Calculated properties

Within r2SCAN shifted to the HSE06 gap, Cu2InAlSe4 [I-4, no. 82] is found to have a refractive index at 589 nm (E ⊥ c) of 3.01 and a real part of the refractive index for E ∥ c at 589 nm of 2.97.

Within r2SCAN, ScHfNiSi2 [C2/m] is found to have an enthalpy of formation of -0.91 eV atom⁻¹.

NaAgSnBr4 [Imma, no. 74] was studied in r2SCAN + spin-orbit coupling, where its valence-band spin-splitting energy equals 0.00 meV, its valence-band linear Rashba/Dresselhaus spin-splitting coefficient equals 0.00 eV Å, its spin splitting Δ_CB equals 0.00 meV and its linear spin-splitting coefficient of the conduction band equals 0.00 eV Å.

Within HSE06, La2Au2As3 [C2/m] is found to have a theoretical band gap of 0.00 eV.

Within HSE06, Ba2PdPoO6 [Fm-3m] is found to have a theoretical direct gap E_g^dir of 0.77 eV, a theoretical band gap in the presence of spin-orbit coupling of 0.36 eV and a theoretical direct band gap with SOC of 0.36 eV.

RbHoGeS3 [P2_1/m, no. 11] was studied in r2SCAN+rVV10, where its electron effective mass along the b axis equals 0.18 m₀, its electron mass 13° off the a-axis equals 5.0 m₀ and its electron m* at 13° relative to the a–b plane normal equals 19 m₀.

Within r2SCAN, Hf2FeB2 [P4/mbm, no. 127] is found to have an ω_p of 2.61 eV, a root-mean-square Fermi velocity of 3.11 ×10⁵ m/s, a ρλ of 24.4 ×10⁻¹⁶ Ω m², a ħω_p,min of 1.92 eV, a largest intraband plasma frequency of 3.63 eV and a ρλ product along the best axis of 13.8 ×10⁻¹⁶ Ω m².

Within r2SCAN+rVV10, SiBCNH3Cl5 [P2_1/m, no. 11] (remark: elastically unstable) is found to have a C44 of 0.3 GPa, a C55 of 6.4 GPa, a C66 of 1.3 GPa, a C15 of 2.4 GPa, a C25 of 0.1 GPa and a C35 of -1.6 GPa.

Within r2SCAN, Zn3GaAl3 [P6_3/m, no. 176] is found to have a minimum zinc–aluminum bond distance d_min of 2.70 angstrom and a minimum gallium–aluminum bond distance d_min of 2.77 angstrom.

RbTl4Br2Cl3 [Immm, no. 71] was studied in r2SCAN+rVV10, where its Rb 4p orbital occupancy per atom equals 6.0, its barycentre of the filled part of the Rb 4p band referenced to the valence band edge E_v equals -9.76 eV, its Tl 6s orbital occupancy per atom equals 1.9, its barycentre of the filled part of the Tl 6s band referenced to the valence band edge E_v equals -3.67 eV, its Tl 6p orbital occupancy per atom equals 0.8 and its Br 4p orbital occupancy per atom equals 5.4.

Within r2SCAN, Y6RhIr5 [Cmmm, no. 65] is found to have a mean atoms-in-molecules (AIM) basin volume for Y of 13.8 Å3, a mean atoms-in-molecules (AIM) basin volume for Rh of 23.8 Å3 and a mean atoms-in-molecules (AIM) basin volume for Ir of 26.6 Å3.

CsAuBr6 [P-1] was studied in r2SCAN+rVV10, where its B/G equals 2.56, its longitudinal wave speed c_L equals 1.97 km/s, its shear sound velocity equals 1.00 km/s, its Debye sound velocity v_D equals 1.12 km/s, its Θ_D equals 103 K and its κ_L,min equals 0.21 W/(m·K).